Computed values

Task: estimate the PET-OMat-S (machine-learned potential) result for Ta6NbWC4N4 (Fmm2) (uniaxial [010] strain of +2%).
Answer: E_strain 7.058 meV/atom and σ (uniaxial, tension positive) 9.985 GPa

Task: estimate the LDA result for ScGaAlN3 (P3m1) (shear strain of +5.4% between the [0001] and [11-20] directions).
Answer: E_strain 12.32 meV/atom and shearing stress 7.724 GPa

Task: estimate the MACE-MPA-0 (machine-learned potential) result for CoPd2NiSi4 (Pm) (ε_biax = -3% in the (001) plane, all other strains zero).
Answer: E_strain 32.23 meV/atom and mean in-plane stress (negative in compression) -14.32 GPa

Q: What does r2SCAN give for Ti3CoPt2Si3 (P3m1) (ε_biax = +2% in the (0001) plane, all other strains zero) (remark: doubtful)?
A: The E_strain is 12.67 meV/atom.

Task: estimate the N12 result for Mg5NiIn (P4/mmm) ((001)-plane biaxial strain: +1.5%) (remark: doubtful).
Answer: E_strain 1.264 meV/atom

Q: What does SevenNet-l3i5 (machine-learned potential) give for Au3Cu (Pmmn) ((001)-plane biaxial strain: -1.6%)?
A: The E_strain is 3.129 meV/atom and the mean in-plane stress (negative in compression) is -1.883 GPa.

Q: What does MACE-MPA-0 (machine-learned potential) give for cubic Mn3Ga (Fm-3m) ((111)-plane biaxial strain: +3%)?
A: The E_strain is 21.84 meV/atom and the mean in-plane stress (negative in compression) is 8.895 GPa.

Task: estimate the r2SCAN result for ordered Ba0.5Sr0.5Bi2O6 (C2/m) ((001)-plane biaxial strain: +0.8%).
Answer: E_strain 0.489 meV/atom and mean in-plane stress (negative in compression) 0.749 GPa

Q: What does PBEsol give for ordered RuGe0.5Si0.5 (P2_1) ((010)-plane biaxial strain: +2.4%)?
A: The E_strain is 12.71 meV/atom and the mean in-plane stress (negative in compression) is 6.152 GPa.

Q: What does PBEsol give for stannite Cu2CdGeSe4 (I-42m) (-4.5% biaxial strain in the (100) plane)?
A: The E_strain is 20.07 meV/atom and the mean in-plane stress (negative in compression) is -3.141 GPa.

Task: estimate the PET-OMat-S (machine-learned potential) result for LiCd2InSe4 (I-42m) ((001)-plane biaxial strain: +1.5%).
Answer: E_strain 1.568 meV/atom and mean in-plane stress (negative in compression) 0.579 GPa

Task: estimate the SevenNet-0 (machine-learned potential) result for beta-MoSi2 (P6222) (-3% uniaxial strain along [0001]).
Answer: E_strain 3.221 meV/atom and σ (uniaxial, tension positive) -2.708 GPa

Task: estimate the r2SCAN result for kesterite Cu2ZnSnSe4 (I-4) ((110)-plane biaxial strain: +2.25%).
Answer: E_strain 8.102 meV/atom and mean in-plane stress (negative in compression) 2.413 GPa

Q: What does r2SCAN+D3(BJ)-ATM give for C4Br4S3 (P-1) ((010)-plane biaxial strain: +0.75%)?
A: The E_strain is 0.110 meV/atom and the mean in-plane stress (negative in compression) is 0.113 GPa.

Q: What does PET-OMat-S (machine-learned potential) give for Ir3Se2Te4 (C2/m) (uniaxial [100] strain of +0.75%)?
A: The E_strain is 0.537 meV/atom and the σ (uniaxial, tension positive) is 0.903 GPa.

Task: estimate the PBEsol result for Pb7SnS6Se2 (C2/m) (-1.5% biaxial strain in the (100) plane).
Answer: E_strain 2.593 meV/atom and mean in-plane stress (negative in compression) -1.083 GPa

Q: What does PBEsol give for BaAg2SiO3Se (Cmm2) (ε_biax = +2% in the (100) plane, all other strains zero)?
A: The E_strain is 5.255 meV/atom and the mean in-plane stress (negative in compression) is 2.268 GPa.

Task: estimate the PET-OMat-S (machine-learned potential) result for Ru2AgCu5 (P3m1) (uniaxial [0001] strain of -3%).
Answer: E_strain 8.115 meV/atom and σ (uniaxial, tension positive) -6.532 GPa

Q: What does EAM (force field) give for Cu2Al3 (P-3m1) ((10-10)-plane biaxial strain: -0.8%)?
A: The E_strain is 0.127 meV/atom and the mean in-plane stress (negative in compression) is -0.102 GPa.

Q: What does MEAM (force field) give for SiC (P-4m2) ((001)-plane biaxial strain: -1%)?
A: The E_strain is 3.703 meV/atom and the mean in-plane stress (negative in compression) is -5.863 GPa.

Task: estimate the PET-OMat-S (machine-learned potential) result for Mn3Co3Ni2 (Immm) (ε_biax = +3% in the (100) plane, all other strains zero).
Answer: E_strain 20.16 meV/atom and mean in-plane stress (negative in compression) 8.598 GPa

Q: What does PET-MAD-S 1.6 (machine-learned potential) give for LaB4C4 (P-6m2) ((0001)-plane biaxial strain: -1.2%)?
A: The E_strain is 5.832 meV/atom and the mean in-plane stress (negative in compression) is -6.149 GPa.

Q: What does MACE-MPA-0 (machine-learned potential) give for Rb2SiSb2 (Ibam) (ε_biax = +1% in the (010) plane, all other strains zero)?
A: The E_strain is 1.052 meV/atom and the mean in-plane stress (negative in compression) is 0.415 GPa.

Task: estimate the MACE-MPA-0 (machine-learned potential) result for CaNaAuGeS4 (C2) ((010)-plane biaxial strain: -1.5%).
Answer: E_strain 2.294 meV/atom and mean in-plane stress (negative in compression) -1.023 GPa

Q: What does PBEsol give for rock-salt RbF (Fm-3m) (-2% uniaxial strain along [110])?
A: The E_strain is 0.887 meV/atom and the σ (uniaxial, tension positive) is -0.655 GPa.

Task: estimate the GFN1-xTB (tight binding) result for spinel ZnGa2O4 (Fd-3m) (uniaxial [001] strain of -0.8%).
Answer: E_strain 0.141 meV/atom and σ (uniaxial, tension positive) -0.485 GPa

Task: estimate the PBEsol result for CaC4O4 (I41/amd) (+1.6% uniaxial strain along [100], other dimensions held).
Answer: E_strain 0.916 meV/atom and σ (uniaxial, tension positive) 1.647 GPa

Task: estimate the r2SCAN result for stannite Cu2HgGeS4 (I-42m) (+2% uniaxial deformation along [100], cell otherwise fixed).
Answer: E_strain 2.498 meV/atom and σ (uniaxial, tension positive) 1.988 GPa

Q: What does PBEsol give for NaCl3 (R-3m) (+1% uniaxial deformation along [1-100], cell otherwise fixed)?
A: The E_strain is -0.019 meV/atom and the σ (uniaxial, tension positive) is 0.133 GPa.

Q: What does optB88-vdW give for Ca2PtAu (Amm2) (uniaxial [100] strain of +2.4%) (remark: doubtful)?
A: The E_strain is 2.325 meV/atom.

Q: What does r2SCAN give for Na3Sc3Ga2N6 (P-6) (-0.8% biaxial strain in the (0001) plane)?
A: The E_strain is 1.105 meV/atom and the mean in-plane stress (negative in compression) is -1.539 GPa.

Task: estimate the EAM (force field) result for PdCu2Al3 (P4/mmm) ((001)-plane biaxial strain: +0.8%) (remark: doubtful: it relaxed to a cell whose proportions differ from the given one's by over 8%).
Answer: E_strain 0.604 meV/atom and mean in-plane stress (negative in compression) 0.803 GPa